r²SCAN+U gives MgVO$_{2}$ (I4$_{1}$/amd) a density of 4.58 g/cm³.
r²SCAN+U gives Cs$_{2}$MnAs$_{2}$O$_{6}$ (P2$_{1}$) a density of 4.08 g/cm³.
optB86b-vdW gives Ga$_{3}$Te$_{2}$S (C2/m) a density of 4.90 g/cm³ and an energy above competing phases of 26 meV/atom.
r2SCAN meta-GGA gives BiW$_{2}$S$_{4}$Cl$_{2}$F (P1) a density of 5.69 g/cm³, an energy above competing phases of 49 meV/atom and a cohesive energy of 4.50 eV/atom.
r2SCAN meta-GGA gives Zr$_{3}$In (Pm$\bar{3}$m) a density of 7.25 g/cm³, a cohesive energy of 5.17 eV/atom and a states at Fermi level of 0.705 per eV per atom.
r²SCAN+rVV10 gives Ca$_{3}$SiO (C2/c) a density of 1.98 g/cm³, an energy above competing phases of 151 meV/atom and a cohesive energy of 4.38 eV/atom.
r2SCAN meta-GGA predicts that WReC (P6$_{3}$mc) has a density of 17.66 g/cm³, an energy above competing phases of 132 meV/atom, a cohesive energy of 7.69 eV/atom and a states at Fermi level of 0.65 per eV per atom.
r²SCAN+rVV10 gives Ba2BiRhO5 (Cmcm) a density of 7.89 g/cm³, an energy above competing phases of 89 meV/atom and a cohesive energy of 4.98 eV/atom.
r²SCAN+rVV10 predicts that CsCuHfS$_{3}$ (Cmcm) has a density of 5.61 g/cm³, an energy above competing phases of -103 meV/atom and a cohesive energy of 4.98 eV/atom.
r²SCAN+rVV10 predicts that Pb$_{2}$InTe$_{2}$Br (P2$_{1}$/m) has a density of 7.21 g/cm³, an energy above competing phases of 48 meV/atom and a cohesive energy of 3.09 eV/atom.
r2SCAN meta-GGA predicts that W$_{7}$Re$_{2}$ (I4/mmm) has a density of 19.54 g/cm³, a cohesive energy of 7.84 eV/atom and a states at Fermi level of 0.649 per eV per atom.
r2SCAN meta-GGA predicts that Ca$_{4}$Bi$_{2}$O (Pnma) has a density of 5.32 g/cm³ and a cohesive energy of 3.98 eV/atom.
r2SCAN meta-GGA gives LuAg3Hg2 (P-62m) a density of 12.48 g/cm³, a cohesive energy of 2.47 eV/atom and a states at Fermi level of 0.363 per eV per atom.
vdW-DF3-opt2 predicts that Tl2GeS2 (P-3m1) has a density of 7.03 g/cm³ and a states at Fermi level of 0.025 per eV per atom.
r2SCAN meta-GGA gives BiWSbO6 (Pca21) a density of 8.11 g/cm³, an energy above competing phases of 12 meV/atom and a cohesive energy of 5.14 eV/atom.
r²SCAN+D4 predicts that V$_{2}$O$_{5}$ (C2/m) has a density of 3.41 g/cm³. Measurements on V2O5 (rhombic, Pmmn) find a density of 3.357 g/cm³ (291 K).
r2SCAN meta-GGA predicts that MgMoN$_{2}$ (P6$_{3}$/mmc) has a density of 6.38 g/cm³, an energy above competing phases of -217 meV/atom and a cohesive energy of 5.30 eV/atom.
r2SCAN meta-GGA predicts that Ta$_{5}$B$_{2}$C$_{4}$ (P6$_{3}$/mmc) has a density of 13.93 g/cm³, an energy above competing phases of 23 meV/atom, a cohesive energy of 8.20 eV/atom and a states at Fermi level of 0.32 per eV per atom.
r2SCAN meta-GGA predicts that B4AsP3 (Pmn21) has a density of 3.61 g/cm³, an energy above competing phases of 23 meV/atom and a cohesive energy of 5.10 eV/atom.
r2SCAN meta-GGA predicts that Mg$_{2}$S$_{2}$Cl$_{3}$ (C2) has a density of 2.02 g/cm³, an energy above competing phases of 85 meV/atom and a cohesive energy of 3.43 eV/atom.
r²SCAN+rVV10 gives monoclinic As$_{2}$Te$_{3}$ a density of 6.04 g/cm³, an energy above competing phases of -7 meV/atom and a cohesive energy of 2.73 eV/atom. In the lab, it shows a density of 6 g/cm³ (300 K) and a cohesive energy of 2.64 eV per atom (heats of formation).
r2SCAN meta-GGA predicts that Ir (Pm$\bar{3}$n) has a density of 21.59 g/cm³, an energy above competing phases of 553 meV/atom, a cohesive energy of 6.57 eV/atom and a states at Fermi level of 1.40 per eV per atom. Measurements on Ir (fcc, Fm-3m) find a density of 22420 kg/m³ (290 K) and a cohesive energy of 160 kcal/mol, or 6.94 eV per atom (heat of sublimation).
r²SCAN+rVV10 gives Ba$_{3}$Cu$_{2}$Ge$_{2}$O$_{3}$ (I4/mmm) a density of 6.45 g/cm³, an energy above competing phases of 61 meV/atom, a cohesive energy of 4.84 eV/atom and a states at Fermi level of 0.15 per eV per atom.
r2SCAN meta-GGA gives α-GeSe (Pnma) a density of 5.08 g/cm³, an energy above competing phases of 36 meV/atom and a cohesive energy of 3.41 eV/atom. As measured, it has a density of 5.6 g/cm³ (orthorhombic, 298 K) and a cohesive energy of 642 kJ/mol, or 3.33 eV per atom (heats of formation).
r²SCAN+rVV10 predicts that MgZnO$_{2}$ (Pmc2$_{1}$) has a density of 4.31 g/cm³, an energy above competing phases of 63 meV/atom and a cohesive energy of 4.57 eV/atom.
r2SCAN meta-GGA gives KZr$_{3}$N$_{4}$ (R$\bar{3}$m) a density of 5.60 g/cm³, an energy above competing phases of 17 meV/atom, a cohesive energy of 6.26 eV/atom and a states at Fermi level of 0.18 per eV per atom.
r²SCAN+rVV10 gives CsAgSn$_{15}$Te$_{15}$ (P1) a density of 6.31 g/cm³ and a cohesive energy of 3.20 eV/atom.
r²SCAN+U gives WO3 (P-421m) a density of 6.73 g/cm³ and an energy above competing phases of 9 meV/atom. In the lab, WO3 (P21/c) shows a density of 7.16 g/cm³ (specific gravity).
r2SCAN meta-GGA gives Ti$_{2}$SnN (Cmcm) a density of 5.86 g/cm³, an energy above competing phases of 104 meV/atom, a cohesive energy of 5.42 eV/atom and a states at Fermi level of 0.70 per eV per atom.
r2SCAN meta-GGA predicts that V$_{4}$CoNi$_{3}$Cu$_{4}$ (P2/m) has a density of 8.30 g/cm³, an energy above competing phases of 62 meV/atom, a cohesive energy of 4.48 eV/atom and a states at Fermi level of 0.69 per eV per atom.
r2SCAN meta-GGA gives Zn$_{2}$ScTi$_{2}$TaO$_{10}$ (P2$_{1}$/c) a density of 5.26 g/cm³ and a cohesive energy of 6.22 eV/atom.
r2SCAN meta-GGA gives RhPd$_{5}$ (P$\bar{3}$m1) a density of 11.83 g/cm³, an energy above competing phases of 24 meV/atom, a cohesive energy of 4.29 eV/atom and a states at Fermi level of 1.15 per eV per atom.